Relaxed structures from a DFT study of tricarbonyl(1,3-cyclohexadiene)ruthenium adsorbed on Si(100)-(2×1), with one Cl on each dimer atom

They can include metastable forms and reference structures, such as a clean host or a free molecule. Learned potentials proposed many of the starting structures, and made any amorphous part.

A slab (C9Cl8H24O3RuSi56), relaxed in r2SCAN+rVV10 with the first 32 atoms held:
101
Lattice="10.8715 0 0 0 10.8715 0 0 0 32" pbc="T T F"
H 0.805 0.805 5.004
H 6.24 0.804 5
H 1.913 1.913 5.004
H 7.35 1.914 5
H 3.523 3.523 5.004
H 8.958 3.522 5
H 4.63 4.63 5.004
H 10.068 4.632 5
H 0.804 6.24 5
H 6.241 6.241 5.004
H 7.348 7.348 5.004
H 1.914 7.35 5
H 3.522 8.958 5
H 8.959 8.959 5.004
H 4.632 10.068 5
H 10.066 10.066 5.004
Si 0 0 5.927
Si 5.436 0 5.927
Si 2.718 2.718 5.927
Si 8.154 2.718 5.927
Si 0 5.436 5.927
Si 5.436 5.436 5.927
Si 2.718 8.154 5.927
Si 8.154 8.154 5.927
Si 4.077 1.359 7.286
Si 9.513 1.359 7.286
Si 1.359 4.077 7.286
Si 6.795 4.077 7.286
Si 4.077 6.795 7.286
Si 9.513 6.795 7.286
Si 1.359 9.513 7.286
Si 6.795 9.513 7.286
Si 8.132 0.022 8.643
Si 5.457 2.697 8.643
Si 10.85 2.739 8.642
Si 8.176 5.414 8.643
Si 2.697 5.458 8.643
Si 0.022 8.132 8.643
Si 5.414 8.175 8.642
Si 2.74 10.85 8.644
Si 1.36 1.361 9.923
Si 4.077 4.078 9.924
Si 6.792 6.793 9.921
Si 9.513 9.514 9.922
Si 6.795 1.359 10.077
Si 9.513 4.075 10.077
Si 1.36 6.795 10.076
Si 4.079 9.513 10.077
Si 0.001 0.002 11.243
Si 2.718 2.721 11.247
Si 5.436 5.435 11.247
Si 8.15 8.154 11.239
Si 5.436 0 11.475
Si 8.153 2.717 11.475
Si 0.003 5.433 11.472
Si 2.721 8.152 11.473
Si 9.579 1.294 12.725
Si 4.012 1.425 12.725
Si 1.426 4.014 12.731
Si 6.729 4.14 12.728
Si 4.143 6.728 12.729
Si 9.444 6.856 12.713
Si 6.864 9.448 12.725
Si 1.298 9.579 12.72
Si 2.211 0.508 13.934
Si 0.502 2.217 13.939
Si 4.935 3.216 13.946
Si 3.226 4.931 13.947
Si 7.652 5.938 13.938
Si 5.943 7.651 13.935
Si 10.37 8.651 13.917
Si 8.665 10.365 13.937
Cl 0.003 8.12 15.845
Cl 2.694 0.033 15.883
Cl 0.019 2.703 15.88
Cl 5.431 2.7 15.874
Cl 2.743 5.432 15.887
Cl 8.148 5.444 15.873
Cl 5.456 8.158 15.874
Cl 8.182 10.845 15.875
H 2.846 8.336 17.231
O 5.802 10.828 18.059
H 0.816 9.492 18.235
C 2.646 8.3 18.294
C 4.858 10.489 18.616
H 4.511 7.4 18.855
C 1.511 8.937 18.853
C 3.561 7.748 19.249
O 2.117 1.88 19.521
C 2.58 0.831 19.552
Ru 3.317 9.936 19.599
H 2.769 5.95 20.092
C 1.449 8.924 20.282
C 3.022 6.963 20.426
H 0.681 9.542 20.736
H 0.923 6.984 21.006
C 1.79 7.654 21.032
H 3.808 6.851 21.174
C 4.093 9.946 21.341
H 1.96 7.891 22.084
O 4.521 9.886 22.402

A slab (C9Cl8H24O3RuSi56), relaxed in r2SCAN+rVV10 with the first 32 atoms held:
101
Lattice="10.8715 0 0 0 10.8715 0 0 0 32" pbc="T T F"
H 0.805 0.805 5.004
H 6.24 0.804 5
H 1.913 1.913 5.004
H 7.35 1.914 5
H 3.523 3.523 5.004
H 8.958 3.522 5
H 4.63 4.63 5.004
H 10.068 4.632 5
H 0.804 6.24 5
H 6.241 6.241 5.004
H 7.348 7.348 5.004
H 1.914 7.35 5
H 3.522 8.958 5
H 8.959 8.959 5.004
H 4.632 10.068 5
H 10.066 10.066 5.004
Si 0 0 5.927
Si 5.436 0 5.927
Si 2.718 2.718 5.927
Si 8.154 2.718 5.927
Si 0 5.436 5.927
Si 5.436 5.436 5.927
Si 2.718 8.154 5.927
Si 8.154 8.154 5.927
Si 4.077 1.359 7.286
Si 9.513 1.359 7.286
Si 1.359 4.077 7.286
Si 6.795 4.077 7.286
Si 4.077 6.795 7.286
Si 9.513 6.795 7.286
Si 1.359 9.513 7.286
Si 6.795 9.513 7.286
Si 8.132 0.022 8.643
Si 5.457 2.696 8.642
Si 10.85 2.74 8.643
Si 8.176 5.415 8.642
Si 2.697 5.458 8.643
Si 0.022 8.132 8.642
Si 5.415 8.175 8.643
Si 2.74 10.85 8.643
Si 1.36 1.359 9.922
Si 4.079 4.078 9.923
Si 6.796 6.795 9.923
Si 9.511 9.51 9.921
Si 6.793 1.36 10.077
Si 9.513 4.078 10.076
Si 1.359 6.797 10.077
Si 4.077 9.513 10.077
Si 2.72 2.719 11.243
Si 5.439 5.436 11.246
Si 8.153 8.154 11.247
Si 0.001 10.868 11.24
Si 5.435 0 11.475
Si 8.152 2.72 11.472
Si 10.87 5.439 11.473
Si 2.718 8.155 11.475
Si 9.574 1.29 12.714
Si 4.011 1.425 12.725
Si 1.425 4.015 12.719
Si 6.732 4.144 12.731
Si 4.144 6.73 12.724
Si 9.446 6.861 12.729
Si 6.858 9.446 12.729
Si 1.295 9.581 12.726
Si 2.211 0.511 13.938
Si 0.497 2.217 13.917
Si 4.934 3.22 13.939
Si 3.226 4.929 13.931
Si 7.65 5.943 13.947
Si 5.935 7.652 13.946
Si 10.369 8.66 13.937
Si 8.657 10.369 13.938
Cl 10.838 2.723 15.845
Cl 2.691 0.03 15.876
Cl 5.418 2.741 15.881
Cl 2.752 5.414 15.879
Cl 8.151 5.458 15.887
Cl 5.419 8.149 15.874
Cl 0.003 8.17 15.876
Cl 8.161 10.867 15.874
H 0.199 5.555 17.282
O 2.674 8.53 18.069
H 1.419 3.522 18.198
C 0.208 5.334 18.342
C 2.376 7.569 18.621
C 0.881 4.197 18.852
H 10.18 7.176 18.976
C 10.555 6.222 19.337
O 4.712 4.843 19.381
C 3.66 5.29 19.462
Ru 1.886 6.001 19.594
H 8.803 5.391 20.236
C 0.927 4.106 20.279
C 9.826 5.649 20.534
H 1.572 3.338 20.692
H 9.895 3.539 21.067
C 10.555 4.415 21.086
H 9.735 6.419 21.302
C 1.957 6.743 21.349
H 10.832 4.566 22.131
O 1.932 7.15 22.42
